First-principles data

Crystal, Symmetry, Functional, Result
SrGa2S4, I422, DFT (r2SCAN), m*_DOS (electrons) 0.45 m_0; effective density of states in the conduction band at room temperature 7.5e+18 cm^-3; energy separation between the two lowest conduction bands 1.74 eV; hole eff. mass 0.97 m_0; hole DOS mass mdh 3.4 m_0; 300 K effective density of valence-band states NV 1.6e+20 cm^-3
tetragonal AuNi2Y2, "P4/mbm, #127", DFT (r2SCAN), electric field gradient Vzz at Y 3.64 ×10²¹ V/m²; yttrium electric field gradient (EFG) asymmetry parameter 0.75; electric field gradient Vzz at Ni 6.13 ×10²¹ V/m²; nickel electric field gradient (EFG) asymmetry parameter 0.10; magnitude of the Ni quadrupole coupling constant 24.0 MHz; frequency of the uppermost Ni NQR line 12.0 MHz
hexagonal Ti6SiAs2, "P-62m, #189", DFT (r2SCAN), shortest Ti–Si distance 2.47 Å; shortest Ti–As distance 2.58 Å
tetragonal Zn4Sr2Ge3Si, "P-4m2, #115", DFT (r2SCAN), single-crystal elastic constant C11 109 GPa; single-crystal elastic constant C12 52.2 GPa; single-crystal elastic constant C13 35.9 GPa; single-crystal elastic constant C33 137 GPa; single-crystal elastic constant C44 37.6 GPa; single-crystal elastic constant C66 35.7 GPa
tetragonal ZnBaSe2, "P42/m, #84", r2SCAN+rVV10, hydrostatic pressure coefficient of the energy gap 0.3 meV/GPa; theoretical change in band gap per unit volumetric strain -0.01 eV; bulk modulus 26.6 GPa
BaMgRuGa2, P4/mmm, DFT (r2SCAN), ΔHf -0.43 eV per atom
triclinic C11H10O4, "P-1, #2", r2SCAN+rVV10 shifted to the HSE06 gap, photon energy at which the direct absorption coefficient reaches 1 μm⁻¹ 3.36 eV; theoretical absorption onset energy minus bandgap 0.14 eV; photon energy at which the direct absorption coefficient reaches 10 μm⁻¹ 4.64 eV; direct contribution to the absorption coefficient at 589 nm 0.00 per μm; photovoltaic efficiency limit of a 0.5 μm film from direct optical transitions 1.4 %
triclinic C20H18N8NiS4, "P-1, #2", r2SCAN+rVV10, number of electrons in occupied 1s states per H atom 0.6; band center ε_1s − E_VBM of occupied H states -7.18 eV; number of electrons in occupied 3p states per S atom 4.3; band center ε_3p − E_VBM of occupied S states -3.51 eV
tetragonal Ga2RhRuY, "I-4m2, #119", DFT (r2SCAN), G-modulus 35.4 GPa; Young modulus 97.1 GPa; negative ratio of transverse to axial strain 0.37; mass density 8.08 g/cm^3; bulk modulus 128 GPa; Ranganathan–Ostoja-Starzewski anisotropy index 1.7
orthorhombic Ti2I3Cl, "Pmn21, #31", r2SCAN+U+rVV10, number of electrons in occupied 3d states per Ti atom 2.7; band center ε_3d − E_VBM of occupied Ti states -1.09 eV; number of electrons in occupied 5p states per I atom 5.4; band center ε_5p − E_VBM of occupied I states -2.95 eV; number of electrons in occupied 3p states per Cl atom 5.5; band center ε_3p − E_VBM of occupied Cl states -4.53 eV
tetragonal PuFr2O5, "P4/mmm, #123", r2SCAN+U, DOS(EF) 0.48 per eV per atom
orthorhombic Hf3CTe, "Cmcm, #63", DFT (r2SCAN), V/N 18.1 Å³/atom
orthorhombic SnSrBa2O, "Imma, #74", r2SCAN+rVV10, DOS at EF with SOC 0.02 per eV per atom
monoclinic MnCuBi2O6, "C2, #5", r2SCAN+U shifted to the HSE06 gap, refractive index n (λ → ∞) 2.69; clamped-ion dielectric permittivity ε(∞) 7.21; refractive index n (λ = 589 nm) 2.96; birefringence Δn at long wavelengths 0.182; refractive-index anisotropy at 589 nm 0.325; photon energy at which the direct absorption coefficient reaches 1 μm⁻¹ 2.42 eV
orthorhombic ZnCd3O4, "Pmn21, #31", DFT (r2SCAN), number of electrons in occupied 4d states per Cd atom 9.9; band center ε_4d − E_VBM of occupied Cd states -6.70 eV; number of electrons in occupied 3d states per Zn atom 9.9; band center ε_3d − E_VBM of occupied Zn states -4.30 eV; number of electrons in occupied 2p states per O atom 5.3; band center ε_2p − E_VBM of occupied O states -2.25 eV
rhombohedral ZnAu2Mg4, "R-3m, #166", DFT (r2SCAN), width of the hyperbolic region 0.00 eV; absorptive part ε2 of the interband dielectric function averaged from 800 to 2500 nm 46